DFT results

Calculations on HfTiAsB [P63mc] with PET-MAD-S 1.6 (machine-learned potential) yield a lowest optical phonon at the zone centre (negative if imaginary) of 85.80 cm⁻¹.